{"formula": "K3PSe3S", "sg": "Cm", "xc": "mBEEF", "formation energy from the elements [eV per atom]": -1.0}
{"formula": "AlAuS2", "sg": "R-3m", "xc": "r2SCAN+D3(BJ)", "formation energy from the elements [eV per atom]": -0.9}
{"formula": "AcLaTl2Se3S", "sg": "Pm", "xc": "MACE-MPA-0 (machine-learned potential)", "formation energy from the elements [eV per atom]": -1.5}
{"formula": "CaGeAs2", "sg": "I-42d", "xc": "PBEsol", "formation energy from the elements [eV per atom]": -0.5}